Boltzmann transport with scattering in proportion to the density of states (r2SCAN's bands fitted to HSE06's, with spin-orbit coupling) predicts that CsRbCd2Br6 (R32) (temperature: 600, bands: hse06, doping: 21) has a thermopower at 600 K for hole doping of 10²¹ cm⁻³ in the DOS scattering model of 89 uV/K.

Boltzmann transport with scattering in proportion to the density of states (r2SCAN's bands fitted to HSE06's, with spin-orbit coupling) predicts that ZnGaAlSiN4 (I-4) (temperature: 600, bands: hse06, doping: 21) has a thermopower at 600 K for hole doping of 10²¹ cm⁻³ in the DOS scattering model of 82 uV/K.

Boltzmann transport with scattering in proportion to the density of states (r2SCAN's bands fitted to HSE06's, with spin-orbit coupling) predicts that Tl4PbTe3 (I4/mcm) (temperature: 600, bands: hse06, doping: 21) has a thermopower at 600 K for hole doping of 10²¹ cm⁻³ in the DOS scattering model of -47 uV/K.

Boltzmann transport with scattering in proportion to the density of states (r2SCAN's bands fitted to HSE06's, with spin-orbit coupling) gives delafossite CuGaO2 (R-3m) (temperature: 600, bands: hse06, doping: 21) a thermopower at 600 K for hole doping of 10²¹ cm⁻³ in the DOS scattering model of 251 uV/K.

Boltzmann transport with scattering in proportion to the density of states (r2SCAN's bands fitted to HSE06's, with spin-orbit coupling) gives CaCdO2 (R-3m) (temperature: 600, bands: hse06, doping: 21) a thermopower at 600 K for hole doping of 10²¹ cm⁻³ in the DOS scattering model of 94 uV/K.

Boltzmann transport with scattering in proportion to the density of states (r2SCAN's bands fitted to HSE06's, with spin-orbit coupling) gives RuTe2 (Pa-3) (temperature: 600, bands: hse06, doping: 21) a thermopower at 600 K for hole doping of 10²¹ cm⁻³ in the DOS scattering model of 97 uV/K.

Boltzmann transport with scattering in proportion to the density of states (r2SCAN's bands fitted to HSE06's, with spin-orbit coupling) predicts that SrCdO2 (R-3m) (temperature: 600, bands: hse06, doping: 21) has a thermopower at 600 K for hole doping of 10²¹ cm⁻³ in the DOS scattering model of 228 uV/K.

Boltzmann transport with scattering in proportion to the density of states (r2SCAN's bands fitted to HSE06's, with spin-orbit coupling) gives ZnGaAlGeN4 (I-4) (temperature: 600, bands: hse06, doping: 21) a thermopower at 600 K for hole doping of 10²¹ cm⁻³ in the DOS scattering model of 130 uV/K.

Boltzmann transport with scattering in proportion to the density of states (r2SCAN's bands fitted to HSE06's, with spin-orbit coupling) gives CsCu2Br3 (Cmcm) (temperature: 600, bands: hse06, doping: 21) a thermopower at 600 K for hole doping of 10²¹ cm⁻³ in the DOS scattering model of 51 uV/K.